Simulation summary

| Crystal | Space group | System | Method | Remark | Result | expt. |
|---|---|---|---|---|---|---|
| Hf2N | Pnnm | (001) surface plane, film 4.8 angstroms in thickness | r2SCAN meta-GGA | - | specific surface energy 2.49 J m-2 | - |
| V2MoO6 | P42/mnm | (101) surface plane, film 8.1 angstroms in thickness | vdW-DF-cx | doubtful: it includes the strain energy of another functional's geometry | specific surface energy 1.32 J m-2 | - |
| La4BiP2Te | P2/m | - | r2SCAN meta-GGA | - | lattice parameter along the a axis 7.669 Å; lattice constant b 4.430 Å; unit-cell parameter c 7.833 Å; D_calc 6.298 g/cm^3; avg. NN distance rNN 3.096 Å; mean nearest-neighbour (NN) distance of phosphorus for a coordination number of 6 3.041 Å | - |
| GeAs2Te4 | R-3m | I at the Te position (6-fold site), 1 in every 16 substituted | HSE06 hybrid DFT | doubtful: it includes the strain energy of another functional's geometry | energy of substitution 0.39 eV | - |
| MgCu5 | C2/m | (100) surface, 11.6 Å film | WC | - | work function 4.25 eV | - |
| Y6N5F | - | (010) thin film, ≈10-Å-thick layer, film plane {110} in the underlying cubic frame, outermost Y exchanged for In | DFT (PBEsol) | - | avg. NN distance rNN 2.304 Å; thickness between the outermost atoms 8.935 Å; distance from a substituted site to the nearest host atom in the film 2.443 Å | - |
| CoNiSi | Pnma | Mg substituting for Si, 1 in 8 | r2SCAN meta-GGA | doubtful: it includes the strain energy of another functional's geometry | energy of substitution 0.89 eV | - |
| CuAu-type CuInS2 | - | - | optPBE-vdW | - | reflectance R at λ = 589 nm 25.28 %; index of refraction at 589 nm 2.741; imaginary part of the refractive index at 589 nm 0.824; index of refraction at 193 nm 1.998; imaginary part of the refractive index at 193 nm 1.546 | CuInS2 (chalcopyrite, I-42d): refractive index = 2.6 |
| Rb2As3 | Fmmm | neutral Rb vacancy (8-fold site), rubidium-rich, 30 atoms/cell | r2SCAN meta-GGA | - | ΔEf 2.02 eV | - |
| Na2CN2 | C2/m | - | DFT (PBEsol) | - | lattice parameter along the a axis 5.017 Å; lattice constant b 4.949 Å; unit-cell parameter c 5.480 Å; D_calc 2.222 g/cm^3; avg. NN distance rNN 1.707 Å; mean nearest-neighbour (NN) distance of carbon for a coordination number of 2 1.242 Å | - |
| ScCu4P2 | P42/mnm | neutral Cu antisite on the Sc site, 28-atom supercell, elemental reference states | DFT (PBEsol) | - | ΔEf 3.84 eV | - |
| Y2Pt3AlSi4 | P-4m2 | - | HSE12s | doubtful | average DOS within approximately ±0.4 eV of the Fermi level 0.221 states/eV per atom | - |